Computed values

At the r²SCAN+rVV10 level, the band of the O-H stretch of hydrogen-bonded OH bonded to two Hf (one mode per cell) at the reacting site after the step O-H* + RuCp2 → O-Ru(C5H5)* + CpH on hydroxylated monoclinic HfO2(-111), with 2.3 terminal OH and 2.3 bridging OH per nm² (1.3 nm² cell) (remark: such values missed their lab check in r2SCAN+rVV10; the product may have lower forms; rough for a hydrogen-bonded group) shows an anharmonic wavenumber (Morse estimate) of 3008 cm-1.